Calculated properties

formula & symmetry & system & theory & remark & result \\
\hline
corundum (alumina) & - & pair made of an oxygen vacancy and a nitrogen-for-oxygen substitution, overall spin moment 0 μB when the defect charge is +3, 1 μB when it is +2, metastable arrangement when it is +3 & DD-r²SCAN & a lower electronic state was found; one vibration describes it poorly; such values missed their lab check & Huang–Rhys factor on the q = +3 potential energy surface, starting from the q = +2 structure 34; effective vibrational quantum ħΩ at charge +3 along the generalized coordinate Q between charge states +3 and +2 66 meV; Huang–Rhys factor on the q = +2 potential energy surface, starting from the q = +3 structure 92; effective vibrational quantum ħΩ at charge +2 along the generalized coordinate Q between charge states +3 and +2 51 meV \\
scission of surface-bound CH$_3$OH into surface-bound CH$_3$ and OH on Ir(111) predosed with Cl to 7.8 atoms/nm² & - & 1.03 nm² surface supercell & rev-vdW-DF2 & this method missed its lab check on clean surfaces' barriers; the search may have missed a lower arrangement of the layer; a lower path, on which other bonds change too, may exist & E$_{TS}$ relative to the gas-phase reactant 2.05 eV; transition-state energy relative to that on the clean surface, both referenced to the gas phase 0.60 eV \\
reaction Si2H6* → SiH3SiH2* + H* on Si-terminated PtSi(011) (axes b < a < c) precovered with 3.8 CH3 per nm² & - & 1.58 nm² surface supercell & RPBE//rev-vdW-DF2 & any barrier to entering the layer is left out & E$_{TS}$ relative to the gas-phase reactant 0.62 eV \\
antiparallel bilayer of GaSe-type InS on SnSe2 sliding from AbC AccA to AbC BaaB stacking & - & sites labeled bottom to top, uppercase for anions and lowercase for cations, strained to the same lattice parameter & r²SCAN+rVV10 & not checked against measurements & unit-cell parameter 3.836 Å; biaxial strain ε applied to the SnSe$_2$ layer 0.53 %; biaxial strain of the GaSe-type InS layer -0.52 %; change in the potential step ΔV = V(vacuum above) − V(vacuum below) -26.2 mV; half the magnitude of the change in 2D out-of-plane polarization on switching 0.116 pC/m; interlayer binding energy (in AbC AccA stacking) 15.29 meV/Å² \\
amorphous SiO2 of low density & - & reaction Si-O + H2 → Si-H + H-O of one molecule with one Si-O bond, at one 1.61 Å bond picked as typical, with the attacked Si bonded to 4 O, and the leaving O to 2 Si at an angle of 125° to the bond & r²SCAN+rVV10 & this method missed its lab check on reaction energies; the glass is a bond-switching model & ΔG$_r$ (T = 25 °C, p$_i$ = 1 bar for every gas) 2.29 eV; ΔG$_r$ (T = 400 °C, p$_i$ = 1 bar for every gas) 2.73 eV; ΔG$_r$ (T = 900 °C, p$_i$ = 1 bar for every gas) 3.33 eV \\
reaction Rh(EtCp)(CO)2* → Rh(cyclo[C(CHCH3)CHCHCHCH])(CO)2* + H* on Rh(111) precovered with 10.2 H per nm² & - & 1.57 nm² surface supercell & harmonic transition-state theory on RPBE//rev-vdW-DF2 & may be too fast, as any rise to the separated fragments isn't counted & log10 k$_{fwd}$ (s⁻¹) at 200 °C 3.5; log10 k$_{fwd}$ (s⁻¹) at 300 °C 5.1; log10 k$_{fwd}$ (s⁻¹) at 400 °C 6.3; log10 of the reactive sticking probability at 300 °C, assuming no blocking by the layer -4.5 \\
clean Si(100)-p(2×2) with buckled dimers & - & band of the C-H stretch of CH3 bonded to N (the lower in wavenumber of 2 such; one mode per cell) at the reacting site after the step HfCp(NMe2)3 → Hf(C5H5)(NMe2)2* + NMe2*, 1.2 nm² supercell & r²SCAN+rVV10 & the product may have lower forms & mean internuclear distance r of the bonds taking part in the stretch 1.104 Å; axial component of the bond's Cartesian interatomic force constant 26.6 eV/Å² \\
monoclinic HfO2 & P21/c & C on O's site next to Sn on Hf's site, on the O site with 3 Hf neighbours at a mean 2.08 Å, net spin 0 μB at charge +2 and 1 μB at charge +1, in a metastable form at charge +1 & DD-r²SCAN & it has rearranged away from the named sites; one charge is never the lowest (negative U); from an extrapolated curve; such barriers missed their lab check, and real ones can be far lower & height of the crossing point above the initial-state minimum in the configuration coordinate diagram, electron capture at q = +2 0.09 eV \\
gaseous Sb(OH)(OiPr)2 & - & name: hydroxodiisopropoxoantimony & binary-encounter-Bethe (BEB) theory on Hartree-Fock orbitals with an ωB97M-V threshold & not checked against measurements & total electron-impact ionization cross section at 70 eV 23.3 Å²; total electron-impact ionization cross section at 100 eV 23.2 Å²; total electron-impact ionization cross section at 200 eV 18.9 Å²; total electron-impact ionization cross section at 500 eV 11.3 Å²; total electron-impact ionization cross section at 1000 eV 6.87 Å² \\
Ge(110) covered with hydrogen except at the reacting site & - & band of the wag of BH2 bonded to Ge (one mode per cell) at the reacting site after the step BH3(g) → BH2* + H* (at two bonded surface atoms (bare Ge and bare Ge)), 1.4 nm² supercell & rev-vdW-DF2 & not checked against measurements; the product may have lower forms & IR band intensity per simulation cell (electric field along the surface normal) 2.5 km/mol \\
4H-SiC (P63mc) with Pb on 6.25% of the Si sites (3.0×10²¹ cm⁻³) & - & periodic array of neutral dopants, site beside 4 C (hexagonal), at the undoped r2SCAN lattice, site symmetry 3m, no spin-orbit coupling & LAK on r²SCAN geometries & not checked against measurements; another form is close in energy, and other methods may prefer it & dopant scattering strength for electrons 0.00 eV from the band edge at scattering vector 1.18 Å⁻¹, as rms matrix element times cell volume 34 eV Å³ \\
amorphous In-Ga-Zn oxide (In:Ga:Zn = 1:3:2) & - & O atom (of a hydroxyl; neighbours Ga at 1.91 Å (which has 5 O), Zn at 2.07 Å (5 O); H at 0.971 Å; 0.97 Å from the defect) at interstitial H (charge +1; as a hydroxyl; nearest metals Ga at 2.3 Å, Ga at 2.4 Å, Zn at 2.5 Å, Zn at 2.9 Å and Ga at 3.1 Å) & r²SCAN with a full core hole & such values missed their lab check; a learned potential made the glass; includes a lasting rearrangement of the glass & O K-edge XANES onset shift (same atom, with defect minus without) 1.53 eV; shift in the center of gravity of the O K-edge absorption relative to the same atom without the defect 1.02 eV \\